Computed values

With LDA, we obtain for manganese at the nickel position (Mn_Ni) in TiCoNiSi₆ (Cm, monoclinic) (site fraction 1/4) an energy of substitution of 1.17 eV.
With MACE-MPA-0 (machine-learned potential), we obtain for platinum at the iron position (Pt_Fe) in FeNi₂ (I4/mmm, tetragonal) (site fraction 1/9) an energy of substitution of -0.17 eV.
With SevenNet-0 (machine-learned potential), we obtain for bismuth at the arsenic position (Bi_As) (site 2 of 3) in Ga₅P₂As₃ (R3m, rhombohedral) (site fraction 1/12) an energy of substitution of 1.14 eV.
Calculations on carbon at the nitrogen position (C_N) in baddeleyite-type TaNO (site fraction 1/8) with PBE yield an energy of substitution of 3.84 eV.